compound  symmetry  theory  result
Ba3Te2Se  Immm  r2SCAN+rVV10  distance to the next valence band 0.00 eV
Mg3NiAl3Si2  P-62m, hexagonal  r²SCAN  unscreened plasma energy of free electrons 4.40 eV; least unscreened plasma energy over polarisations 3.68 eV; lowest plasmon 15.94 eV; sunlight absorbed by an opaque piece 41 %; daylight through a 10 nm film 13 %; width of hyperbolic range 0.00 eV
Cs2SrPbCl6  Fm-3m  r2SCAN+rVV10  electrons per atom (filled shells, Cs 5p) 6.0; band centre from the valence band top (filled shells, Cs 5p) -7.07 eV; electrons per atom (filled shells, Pb 6s) 2.0; band centre from the valence band top (filled shells, Pb 6s) -5.50 eV; electrons per atom (filled shells, Pb 6p) 1.3; electrons per atom (filled shells, Cl 3p) 5.7
Ca2Rh3GaSi4  P-4m2  r²SCAN  electrons per atom (filled shells, Si 3p) 2.9; band centre from the Fermi level (filled shells, Si 3p) -3.61 eV